First-principles data

Formula	System	Theory	Remark	Result
a-InGaZnO4	O atom (neighbours Zn at 1.87 Å (which has 4 O), Zn at 1.90 Å (3 O), In at 2.04 Å (6 O); 3.32 Å from the defect) at an O vacancy (charge +1; the missing O was bonded to 2 In and 2 Zn; nearest metals Zn at 1.9 Å, In at 2.1 Å, In at 2.4 Å, Ga at 3.0 Å and Zn at 3.4 Å)	LAK on r2SCAN geometries	a learned potential made the glass; it may ionize in a larger cell; this form is never the stable one in HSE06	s contribution to the local spin moment in the PAW sphere 0.006 electrons; spin-up minus spin-down p occupancy of the atom's PAW sphere 0.042 electrons
gallium zinc oxide (amorphous, 5 Ga per 1 Zn)	Ga atom (neighbours O at 1.84, 1.85, 1.87 and 1.87 Å; nearest metal Zn at 2.80 Å; 5.1 Å from the defect) at an O vacancy (charge +1; the missing O was bonded to 3 Ga; nearest metals Ga at 2.0 Å, Ga at 2.4 Å, Ga at 2.5 Å, Ga at 3.1 Å and Zn at 3.5 Å)	LAK on r2SCAN geometries	a learned potential made the glass; this form is never the stable one in HSE06	s contribution to the local spin moment in the PAW sphere 0.005 electrons; spin-up minus spin-down p occupancy of the atom's PAW sphere 0.004 electrons; d-projected spin population within the atomic PAW sphere 0.001 electrons
a-Ga2O3	H atom (neighbours Ga at 1.53 Å (which has 3 O); nearest O at 2.71 and 2.72 Å) at an O vacancy holding one H (charge 0; as H on metal; the missing O was bonded to 3 Ga; nearest metals Ga at 1.8 Å, Ga at 2.0 Å, Ga at 2.1 Å, Ga at 3.2 Å and Ga at 3.4 Å)	LAK on r2SCAN geometries	a learned potential made the glass; this form is never the stable one in HSE06	s contribution to the local spin moment in the PAW sphere 0.017 electrons
amorphous multicomponent oxide with In, Ga and Zn cations in a mole ratio of 2:1:2	Zn atom (neighbours O at 1.90, 2.03 and 2.06 Å; nearest metal Zn at 2.61 Å; 2.2 Å from the defect) at an O vacancy (charge +1; the missing O was bonded to 1 In, 1 Ga and 1 Zn; nearest metals In at 2.1 Å, Zn at 2.2 Å, Ga at 2.5 Å, Zn at 3.4 Å and Zn at 3.5 Å)	HSE06 on r2SCAN geometries	a learned potential made the glass; it may ionize in a larger cell; this form is never the stable one in HSE06	s contribution to the local spin moment in the PAW sphere 0.035 electrons; spin-up minus spin-down p occupancy of the atom's PAW sphere 0.033 electrons; d-projected spin population within the atomic PAW sphere 0.008 electrons
gallium zinc oxide (amorphous, 1 Ga per 2 Zn)	O atom (neighbours Ga at 1.82 Å (which has 3 O), Zn at 1.92 Å (4 O), Zn at 2.04 Å (5 O); 2.93 Å from the defect) at an O vacancy (charge +1; the missing O was bonded to 2 Ga and 2 Zn; nearest metals Zn at 1.7 Å, Ga at 1.8 Å, Ga at 2.2 Å, Zn at 2.9 Å and Ga at 3.6 Å)	HSE06 on r2SCAN geometries	a learned potential made the glass; this form is never the stable one in HSE06	s contribution to the local spin moment in the PAW sphere 0.005 electrons; spin-up minus spin-down p occupancy of the atom's PAW sphere 0.067 electrons
amorphous In-Ga-Zn oxide (In:Ga:Zn = 1:2:1)	Ga atom (neighbours O at 1.86, 1.97 and 1.99 Å; nearest metal Zn at 3.16 Å; 1.67 Å from the defect) with the most spin in its sphere at an O vacancy (charge +1; the missing O was bonded to 3 Ga; nearest metals Ga at 1.7 Å, Ga at 2.7 Å, Ga at 3.2 Å, Zn at 3.3 Å and Zn at 3.4 Å)	LAK on r2SCAN geometries	a learned potential made the glass; this form is never the stable one in HSE06	s contribution to the local spin moment in the PAW sphere 0.195 electrons; spin-up minus spin-down p occupancy of the atom's PAW sphere 0.108 electrons; d-projected spin population within the atomic PAW sphere 0.000 electrons